DFT results

Q: What does r2SCAN give for an O atom (bonded to 4 In; 3.54 Å from the defect) at two interstitial H from a split H2 (charge 0; as one H on metal and a hydroxyl; the metals nearest to either H are In at 1.7 Å, In at 2.7 Å, In at 2.8 Å, In at 2.9 Å and In at 3.2 Å) in In$_2$O$_3$ (amorphous) (remark: not checked against measurements; a learned potential made the glass; includes a lasting rearrangement of the glass; with the core hole its sign may differ)?
A: The initial-state oxygen 1s core-electron binding energy minus its mean value in the film without defects is -0.17 eV and the ΔE$_B$(O 1s, initial state) with respect to the same site in the defect-free cell is -0.39 eV.

Q: What does r2SCAN give for an O atom (bonded to 1 Ga and 2 Zn; 2.95 Å from the defect) at an O vacancy holding two H (charge +2; as one H on metal and a hydroxyl; the missing O was bonded to 4 Zn; nearest metals Zn at 1.9 Å, Zn at 2.0 Å, Zn at 2.4 Å, Zn at 2.7 Å and Zn at 3.5 Å) in non-crystalline Ga-Zn oxide of metal composition Ga:Zn = 1:5 (remark: not checked against measurements; a learned potential made the glass; without the cell's charged background, about 0.2 eV higher per unit of positive charge; with the core hole its sign may differ)?
A: The initial-state oxygen 1s core-electron binding energy minus its mean value in the film without defects is 0.01 eV and the ΔE$_B$(O 1s, initial state) with respect to the same site in the defect-free cell is 0.23 eV.

Task: estimate the r2SCAN result for an O atom (neighbours In at 2.05 Å (which has 5 O), In at 2.07 Å (6 O), In at 2.13 Å (6 O); 3.35 Å from the defect) at an O vacancy holding one H (charge +1; as H on metal; the missing O was bonded to 2 In and 1 Ga; nearest metals Ga at 2.0 Å, In at 2.3 Å, In at 2.7 Å, Zn at 3.7 Å and Ga at 3.8 Å) in amorphous In-Ga-Zn oxide (In:Ga:Zn = 10:1:1) (remark: not checked against measurements; a learned potential made the glass; without the cell's charged background, about 0.2 eV higher per unit of positive charge; with the core hole its sign may differ).
Answer: initial-state oxygen 1s core-electron binding energy minus its mean value in the film without defects -0.10 eV and ΔE$_B$(O 1s, initial state) with respect to the same site in the defect-free cell 0.51 eV

Task: estimate the r2SCAN result for an O atom (bonded to 4 In; 3.40 Å from the defect) at an O vacancy holding one H (charge +1; as H on metal; the missing O was bonded to 4 In; nearest metals In at 2.0 Å, In at 2.3 Å, In at 2.4 Å, In at 2.5 Å and In at 3.3 Å) in non-crystalline In-Ga oxide of metal composition In:Ga = 2:1 (remark: not checked against measurements; a learned potential made the glass; includes a lasting rearrangement of the glass; without the cell's charged background, about 0.2 eV higher per unit of positive charge; with the core hole its sign may differ).
Answer: initial-state oxygen 1s core-electron binding energy minus its mean value in the film without defects 0.01 eV and ΔE$_B$(O 1s, initial state) with respect to the same site in the defect-free cell 0.11 eV

Q: What does r2SCAN give for an O atom (bonded to 3 In and 2 Zn; 2.65 Å from the defect) at an O vacancy holding one H (charge -1; as H on metal; the missing O was bonded to 1 In and 3 Zn; nearest metals In at 1.6 Å, Zn at 2.0 Å, Zn at 2.0 Å, Zn at 2.2 Å and Zn at 3.1 Å) in amorphous In-Ga-Zn oxide (In:Ga:Zn = 2:1:3) (remark: not checked against measurements; a learned potential made the glass; it may ionize in a larger cell; metals trap two of the electrons, and in HSE06 such forms are almost never as stable as charge +1; without the cell's charged background, about 0.2 eV higher per unit of positive charge; with the core hole its sign may differ)?
A: The initial-state oxygen 1s core-electron binding energy minus its mean value in the film without defects is -0.19 eV and the ΔE$_B$(O 1s, initial state) with respect to the same site in the defect-free cell is 0.21 eV.

Task: estimate the r2SCAN result for an O atom (of a hydroxyl; neighbours In at 2.11 Å (which has 5 O), In at 2.18 Å (5 O), In at 2.27 Å (6 O); H at 0.995 Å; 0.99 Å from the defect) at interstitial H (charge -1; as a hydroxyl; nearest metals Ga at 2.3 Å, Ga at 2.6 Å, In at 2.6 Å, Ga at 2.7 Å and In at 2.7 Å) in non-crystalline In-Ga oxide of metal composition In:Ga = 1:1 (remark: not checked against measurements; a learned potential made the glass; metals trap two of the electrons, and in HSE06 such forms are almost never as stable as charge +1; includes a lasting rearrangement of the glass; without the cell's charged background, about 0.2 eV higher per unit of positive charge; with the core hole its sign may differ).
Answer: initial-state oxygen 1s core-electron binding energy minus its mean value in the film without defects 0.20 eV and ΔE$_B$(O 1s, initial state) with respect to the same site in the defect-free cell 0.52 eV

Task: estimate the r2SCAN result for an O atom (bonded to 3 Ga; 3.86 Å from the defect) at interstitial H (charge -1; as a hydroxyl; nearest metals Ga at 2.4 Å, Ga at 2.5 Å, Ga at 2.8 Å, Ga at 3.0 Å and Ga at 3.0 Å) in Ga$_2$O$_3$ (amorphous) (remark: not checked against measurements; a learned potential made the glass; metals trap two of the electrons; includes a lasting rearrangement of the glass; without the cell's charged background, about 0.2 eV higher per unit of positive charge; with the core hole its sign may differ).
Answer: initial-state oxygen 1s core-electron binding energy minus its mean value in the film without defects 0.28 eV and ΔE$_B$(O 1s, initial state) with respect to the same site in the defect-free cell -0.07 eV

Task: estimate the r2SCAN result for an O atom (bonded to 1 In and 3 Zn; 3.43 Å from the defect) at an O vacancy holding one H (charge +1; as H on metal; the missing O was bonded to 1 In and 2 Zn; nearest metals Zn at 1.9 Å, Zn at 2.0 Å, In at 2.3 Å, Zn at 2.8 Å and Zn at 3.1 Å) in In-Ga-Zn oxide (amorphous, 5:1:6 metal atomic ratio) (remark: not checked against measurements; a learned potential made the glass; includes a lasting rearrangement of the glass; without the cell's charged background, about 0.2 eV higher per unit of positive charge; with the core hole its sign may differ).
Answer: initial-state oxygen 1s core-electron binding energy minus its mean value in the film without defects -0.18 eV and ΔE$_B$(O 1s, initial state) with respect to the same site in the defect-free cell 0.04 eV

Q: What does r2SCAN give for an O atom (bonded to 1 Ga and 2 Zn; 2.71 Å from the defect) at an O vacancy with one H 2.1 Å away (charge -1; as H on metal; the missing O was bonded to 1 In and 3 Zn; the metals nearest to the vacant site are Zn at 1.6 Å, Zn at 1.9 Å, In at 2.0 Å, Zn at 2.7 Å and Zn at 3.3 Å) in In-Ga-Zn oxide (amorphous, 3:1:1 metal atomic ratio) (remark: not checked against measurements; a learned potential made the glass; it may ionize in a larger cell; metals trap two of the electrons, and in HSE06 such forms are almost never as stable as charge +1; without the cell's charged background, about 0.2 eV higher per unit of positive charge; with the core hole its sign may differ)?
A: The initial-state oxygen 1s core-electron binding energy minus its mean value in the film without defects is 0.04 eV and the ΔE$_B$(O 1s, initial state) with respect to the same site in the defect-free cell is 0.26 eV.

Q: What does r2SCAN give for an O atom (bonded to 1 In and 3 Zn; 3.55 Å from the defect) at two interstitial H from a split H2 (charge 0; as one H on metal and a hydroxyl; the metals nearest to either H are Zn at 1.6 Å, In at 2.7 Å, In at 2.8 Å, Zn at 2.8 Å and In at 3.1 Å) in In-Ga-Zn oxide (amorphous, 2:1:2 metal atomic ratio) (remark: not checked against measurements; a learned potential made the glass; with the core hole its sign may differ)?
A: The initial-state oxygen 1s core-electron binding energy minus its mean value in the film without defects is -0.08 eV and the ΔE$_B$(O 1s, initial state) with respect to the same site in the defect-free cell is 0.07 eV.

Task: estimate the r2SCAN result for an O atom (bonded to 3 In; to 3 In and 1 Zn without the defect; 2.71 Å from the defect) at interstitial H (charge +1; as a hydroxyl; nearest metals Zn at 2.5 Å, Zn at 2.5 Å, In at 2.7 Å, In at 3.0 Å and In at 3.0 Å) in amorphous In-Zn oxide (In:Zn = 1:1) (remark: not checked against measurements; a learned potential made the glass; without the cell's charged background, about 0.2 eV higher per unit of positive charge; with the core hole its sign may differ).
Answer: initial-state oxygen 1s core-electron binding energy minus its mean value in the film without defects -0.16 eV and ΔE$_B$(O 1s, initial state) with respect to the same site in the defect-free cell -0.22 eV

Q: What does r2SCAN give for an O atom (bonded to 1 Ga and 2 Zn; 3.71 Å from the defect) at interstitial H (charge +1; as a hydroxyl; nearest metals Zn at 2.3 Å, Zn at 2.3 Å, Ga at 2.4 Å, Zn at 2.5 Å and Ga at 3.0 Å) in amorphous Ga-Zn oxide (Ga:Zn = 1:1) (remark: not checked against measurements; a learned potential made the glass; without the cell's charged background, about 0.2 eV higher per unit of positive charge; with the core hole its sign may differ)?
A: The initial-state oxygen 1s core-electron binding energy minus its mean value in the film without defects is -0.07 eV and the ΔE$_B$(O 1s, initial state) with respect to the same site in the defect-free cell is 0.08 eV.